Computed values

DFT-r2SCAN predicts that rhombohedral Zr2Ag2Zn15 (space group No. 166) has an electric field gradient Vzz at Zr of -0.45 ×10²¹ V/m², a Zr quadrupolar asymmetry parameter ηQ of 0.00, a magnitude of e²qQ/h at the Zr site of 1.92 MHz, a highest ν_NQR(Zr) of 0.575 MHz, an electric field gradient Vzz at Ag of -0.35 ×10²¹ V/m² and an Ag quadrupolar asymmetry parameter ηQ of 0.00.
DFT-r2SCAN predicts that monoclinic Sr2Rh2Cu3 (space group No. 12) has a Sr 4d partial density of states at the Fermi level per eV per Sr atom of 0.13, a Rh 4d partial density of states at the Fermi level per eV per Rh atom of 0.61 and a Cu 3d partial density of states at the Fermi level per eV per Cu atom of 0.14.
r2SCAN shifted to the HSE06 gap gives orthorhombic lithium cesium sulfate (CsLiSO4) (space group No. 62) an energy at which direct absorption first reaches 1 per micrometre of 8.19 eV, a calculated absorption onset relative to the band gap of 1.06 eV, an energy at which direct absorption first reaches 10 per micrometre of 8.83 eV, a 589 nm absorption coefficient due to k-conserving transitions of 0.00 per μm and a photovoltaic efficiency limit of a 0.5 μm film from direct optical transitions of 0.0 %.
DFT-r2SCAN gives monoclinic BaPb(CO3)2 (space group No. 15) an energy above the convex hull of 22 meV/atom, a cohesive energy per atom of 5.66 eV atom⁻¹, a mass density of 5.14 g/cc and a spin-orbit-corrected formation energy per atom of -1.914 eV atom⁻¹.
r2SCAN+rVV10 predicts that Tl2Ag2NpSe4 (space group C2/m) has an absolute value of the spin moment μS at the Np site (SOC included) of 2.94 μ_B.
DFT-r2SCAN gives tetragonal Nd2OsO5 (space group No. 87) an Os-site m_spin magnitude (incl. SOC, excl. 4f moments) of 0.52 μ_B.
r2SCAN+rVV10 gives orthorhombic BaTiTe3 (space group No. 20) a hyperbolic spectral bandwidth Δ(ħω) of 0.33 eV and a mean ε2 over 800–2500 nm (interband only, no Drude term) of 8.4.
DFT-r2SCAN gives monoclinic Y8P3S4 (space group No. 12) an elastic tensor component C46 of 0.3 GPa.
r2SCAN+rVV10 gives RbMnPaSe3 (space group Cmcm) a net magnetization of 0.20 T and a spin polarization at EF of -100 %.
r2SCAN+U gives tavorite lithium manganese hydroxyphosphate an avg. Bader charge (Li) of 0.91 e, an avg. Bader charge (Mn) of 1.93 e, an avg. Bader charge (H) of 0.63 e, an avg. Bader charge (P) of 3.88 e and an avg. Bader charge (O) of -1.47 e.
DFT-r2SCAN predicts that BaLa2MgCo (space group P4/mmm) has an ε2^inter(0.5 eV) of 47, an ε2^inter(0.75 eV) of 41, an ε2^inter(1 eV) of 31, an ε2^inter(1.25 eV) of 35, an ε2^inter(1.5 eV) of 28 and an ε2^inter(2 eV) of 15.
DFT-r2SCAN predicts that tetragonal Rb2NaPbF6 (space group No. 87) has an effective hole mass parallel to the ab plane of 5.3 m_0 and a hole effective mass along c of 31 m_0.